Computed values

r2SCAN run on BaSi₇N₁₀ (Pc), (101̄) facet, top layer a half layer of Si, then N finished: surface energy γ̄ (mean of top and bottom surfaces) = 2.48 J/m2, mean direction-averaged surface stress (tensile positive) = 0.1 N/m
r2SCAN run on MgCo2Si (P4/mmm), (100) surface, ending in MgSi over 2 Co and, on the other side, ending in 2 Co over MgSi finished: surface energy γ̄ (mean of top and bottom surfaces) = 2.43 J/m2, mean direction-averaged surface stress (tensile positive) = 1.0 N/m